Computed values

Hf$_{3}$InC$_{2}$ MAX phase | r2SCAN | heat of formation: -0.94 eV per atom
orthorhombic AgHgAsO₄ in Fdd2, (111) facet | r2SCAN (remark: may be polar) | surface energy per unit area: 0.49 J/m²
perovskite BaSnO$_{3}$ | r2SCAN | net magnetic moment μ: 0.00 μB per atom
LiSr$_{3}$Cd in Cmcm | r2SCAN+rVV10, from the optical spectrum | free-carrier plasma energy: 3.16 eV
Zn$_{2}$AlO$_{2}$N in Cmc2$_{1}$ | AMSET (on r2SCAN's bands) | μ$_{e}$ in the photodiode: 242.1 cm2/V·s | μ$_{p}$ in the photodiode: 18.3 cm2/V·s
ScZr$_{2}$N$_{3}$ in I4/mmm | linear response in r2SCAN | EPC constant λ calculated with r2SCAN: 0.55
La$_{3}$SbSe$_{2}$ in Immm | PBEsol | net magnetic moment μ: 0.00 μB per atom
Mo$_{11}$Cr$_{5}$ in Pm | r2SCAN | heat of formation: 0.12 eV per atom
Bi$_{2}$CuFeO$_{6}$ in R3 | Boltzmann equation in the hybrid HSE06 (remark: without scattering by spins, k-mesh untested) | lattice thermal conductivity anisotropy κ$_{max}$/κ$_{min}$ at 300 K (HSE06): 1.38 | phonon thermal conductivity κ$_{ph}$ at 300 K in the direction of poorest heat conduction, calculated with HSE06: 2.53 W/(m·K) | average lattice thermal conductivity at 300 K from the Boltzmann transport equation (HSE06): 3.18 W/(m·K)
Ag2BeGeO4 in I-4 | r2SCAN | heat of formation: -1.45 eV per atom
Ru6Ga5Ge in P-3m1 | r2SCAN | bulk modulus: 226 GPa
Y2Te4O11 in C2/c, gap: HSE06, wavelength: 589, thickness: 500 | r2SCAN with independent particles and HSE06's gap, where absorption reaches 1 per μm (remark: by direct transitions alone, 0.12 eV above the indirect gap) | photon energy at which the absorption coefficient reaches 1 μm⁻¹: 4.84 eV
Y$_{3}$InN$_{2}$ in P6$_{3}$/mmc | r2SCAN, Reuss's bound at 300 K | r2SCAN Reuss-averaged bulk modulus at 300 K: 102.9 GPa
Tb7MnBr12 in R-3 | r2SCAN | shear modulus: 13 GPa | Young's modulus E: 32 GPa
Zr$_{3}$NbC$_{4}$ in Pm$\bar{3}$m, spin-orbit: if heavy | r2SCAN | phonon-limited resistivity at 300 K along the most conductive direction (r2SCAN, with any spin-orbit correction): 23.29 micro-ohm cm | maximum-to-minimum directional resistivity ratio from r2SCAN with any spin-orbit coupling correction: 1.00 | Ziman resistivity ρ$_{e}$-ph at T = 77 K (r²SCAN plus SOC correction, if any): 2.20 micro-ohm cm | (1/ρ)(dρ/dT) of the phonon-limited resistivity at 300 K in r2SCAN with any SOC correction: 0.447 % per K | Drude transport lifetime τ$_{tr}$ at T = 300 K: 8.8 fs | ħω_p (r²SCAN): 4.88 eV
InAsO$_{4}$ in P2$_{1}$/c | r2SCAN | largest eigenvalue of κ$_{lat}$ (r2SCAN, phonon BTE, T = 300 K): 11.64 W/(m·K)